First-principles data

* AgAlSi2As4 in I-4, carriers: holes: a model fitted to full electron-phonon transport (PBEsol, on bands fitted to HSE06's, with spin-orbit coupling) peak p-type power factor (PF) 25 μW/(cm K²)
* Cs3InBi2 in Ibam: a model fitted to full electron-phonon transport (PBEsol, on bands fitted to HSE06's, with spin-orbit coupling) peak p-type power factor (PF) 7 μW/(cm K²)
* TmZr2Pt2AgSn3 in P3m1, carriers: holes: a model fitted to full electron-phonon transport (PBEsol, on bands fitted to HSE06's) peak p-type power factor (PF) 22 μW/(cm K²)
* Tm3Ag3Sb4 in I-43d, carriers: holes: a model fitted to full electron-phonon transport (PBEsol, on bands fitted to HSE06's) peak p-type power factor (PF) 21 μW/(cm K²)
* 1T-HfSe2, carriers: holes: a model fitted to full electron-phonon transport (PBEsol, on bands fitted to HSE06's, with spin-orbit coupling) peak p-type power factor (PF) 8 μW/(cm K²)